[PBEsol (partly with r2SCAN force constants) + T-matrix and Boltzmann transport] beta-Si3N4 (space group P63/m), Zr on Si's site, neutral, 1e20 defects/cm³, averaged over directions (remark: the same calculation in r2SCAN missed its lab check; may not be converged in the phonon mesh; this method makes the pure crystal's conductivity far too high; a defect's relative effect may be much too large): phonon thermal conductivity degradation (T = 300 K) = 65 %
[r2SCAN + T-matrix and Boltzmann transport] MgO (magnesia) (space group Fm-3m), Sr_Mg, uncharged defects, concentration 1×10^20 cm^-3 (remark: this method missed its lab check): phonon thermal conductivity degradation (T = 300 K) = 27 %, Δ(1/κ) at room temperature = 6.9 m K/kW
[PBEsol (partly with r2SCAN force constants) + T-matrix and Boltzmann transport] monoclinic HfO2 (space group P21/c), Mo on Hf's site, charge +2, no free-carrier scattering, 1e20 defects/cm³, averaged over directions (remark: the same calculation in r2SCAN missed its lab check on dopants that give free carriers; the defect's scattering is probably a little low; the host's anharmonic force constants fit less well than usual): phonon thermal conductivity degradation (T = 300 K) = 11 %, Δ(1/κ) at room temperature = 9.0 m K/kW
[r2SCAN + T-matrix and Boltzmann transport] alpha-aluminium oxide, Si_O, charge state +4, off-site Si (interstitial–vacancy-like), free-carrier scattering neglected, defect concentration 1×10²⁰ cm⁻³, directionally averaged (remark: this method missed its lab check on dopants that give free carriers; the defect's scattering is probably a little low): phonon thermal conductivity degradation (T = 300 K) = 36 %, Δ(1/κ) at room temperature = 14 m K/kW
[HSE06 (partly with r2SCAN force constants) + T-matrix and Boltzmann transport] zinc-blende aluminium phosphide (space group F-43m), Cu_i, +1 charge state, 1 × 10²⁰ defects per cm³, excluding phonon scattering by free carriers (remark: the same calculation in r2SCAN missed its lab check on dopants that give free carriers; the defect's scattering is probably a little low): phonon thermal conductivity degradation (T = 300 K) = 56 %, Δ(1/κ) at room temperature = 12 m K/kW
[PBEsol (partly with r2SCAN force constants) + T-matrix and Boltzmann transport] zinc-blende boron monophosphide (space group F-43m), C_P, -1 charge state, 1 × 10²⁰ defects per cm³, excluding phonon scattering by free carriers (remark: the same calculation in r2SCAN missed its lab check on dopants that give free carriers; from a small supercell, whose images affect the defect strongly): phonon thermal conductivity degradation (T = 300 K) = 25 %, Δ(1/κ) at room temperature = 0.67 m K/kW
[PBEsol (partly with r2SCAN force constants) + T-matrix and Boltzmann transport] zinc-blende indium(III) arsenide, Zn_In, -1 charge state, 1 × 10²⁰ defects per cm³, excluding phonon scattering by free carriers (remark: the same calculation in r2SCAN missed its lab check on dopants that give free carriers; the defect's scattering is probably a little low; the change in the bonds probably reaches beyond the atoms calculated; the host's gap nearly or wholly closes in this functional): phonon thermal conductivity degradation (T = 300 K) = 16 %, Δ(1/κ) at room temperature = 9.2 m K/kW
[PBEsol (partly with r2SCAN force constants) + T-matrix and Boltzmann transport] C (space group Fd-3m), N on C's site, charge +1, no free-carrier scattering, 1e20 defects/cm³ (remark: the same calculation in r2SCAN missed its lab check on dopants that give free carriers): phonon thermal conductivity degradation (T = 300 K) = 19 %, Δ(1/κ) at room temperature = 0.099 m K/kW
[HSE06 (partly with r2SCAN force constants) + T-matrix and Boltzmann transport] 4H-carborundum (space group P63mc), Pt_C, 4H structure, k site of the C sublattice, defect charge +2, 1e20 defects per cm³, phonon-carrier scattering excluded, isotropic average (remark: the same calculation in r2SCAN missed its lab check on dopants that give free carriers; the defect's scattering is probably a little low; from a small supercell, whose images affect the defect strongly): phonon thermal conductivity degradation (T = 300 K) = 75 %, Δ(1/κ) at room temperature = 6.2 m K/kW
[HSE06 (partly with r2SCAN force constants) + T-matrix and Boltzmann transport] ZB gallium(III) arsenide, F_As, 1×10²⁰ cm⁻³ defects in the +2 charge state, F displaced from the lattice site on relaxation, without phonon–carrier scattering (remark: the same calculation in r2SCAN missed its lab check on dopants that give free carriers; the defect's scattering is probably a little low): phonon thermal conductivity degradation (T = 300 K) = 59 %, Δ(1/κ) at room temperature = 31 m K/kW
[PBEsol (partly with r2SCAN force constants) + T-matrix and Boltzmann transport] ZnInGaO4 (IGZO) (space group R3m), As_Ga, orientationally averaged, ordered configuration, 1×10²⁰ cm⁻³ defects in the +2 charge state, without scattering by free carriers (remark: the same calculation in r2SCAN missed its lab check on dopants that give free carriers; the defect's scattering is probably a little low; the real, disordered material conducts heat much less well; probably a little high, from the phonon mesh): phonon thermal conductivity degradation (T = 300 K) = 9.6 %, Δ(1/κ) at room temperature = 4.6 m K/kW
[HSE06 (partly with r2SCAN force constants) + T-matrix and Boltzmann transport] diamond cubic elemental silicon, Fe_i, defect charge +1, spin moment 3 μ_B, concentration 1·10²⁰ cm⁻³, neglecting scattering by free electrons and holes (remark: the same calculation in r2SCAN missed its lab check on dopants that give free carriers; leaves out scattering by the defect's spin or reorientation; rough, as its electronic state depends on the k-points): phonon thermal conductivity degradation (T = 300 K) = 52 %, Δ(1/κ) at room temperature = 6.1 m K/kW
[PBEsol (partly with r2SCAN force constants) + T-matrix and Boltzmann transport] B3 aluminium arsenide, P_As, uncharged defects, concentration 1×10^20 cm^-3 (remark: the same calculation in r2SCAN missed its lab check): phonon thermal conductivity degradation (T = 300 K) = 28 %, Δ(1/κ) at room temperature = 5.5 m K/kW
[r2SCAN + T-matrix and Boltzmann transport] BN (boron nitride) (space group F-43m), O_i, -2 charge state, 1 × 10²⁰ defects per cm³, excluding phonon scattering by free carriers (remark: this method missed its lab check on dopants that give free carriers; the defect's scattering is probably a little low): phonon thermal conductivity degradation (T = 300 K) = 64 %, Δ(1/κ) at room temperature = 2.1 m K/kW
[PBEsol (partly with r2SCAN force constants) + T-matrix and Boltzmann transport] w-indium(III) nitride, P_In, charge state +2, free-carrier scattering neglected, defect concentration 1 × 10²⁰ cm⁻³, directionally averaged (remark: the same calculation in r2SCAN missed its lab check on dopants that give free carriers; the defect's scattering is probably a little low; the host's gap nearly or wholly closes in this functional): phonon thermal conductivity degradation (T = 300 K) = 52 %, Δ(1/κ) at room temperature = 9.6 m K/kW
[r2SCAN + T-matrix and Boltzmann transport] β-gallia (space group C2/m), As_Ga, Ga(oct) site, charge state 0, [defect] = 1 × 10²⁰ cm⁻³, directional average (remark: this method missed its lab check; probably a little high, from the phonon mesh): phonon thermal conductivity degradation (T = 300 K) = 12 %, Δ(1/κ) at room temperature = 7.0 m K/kW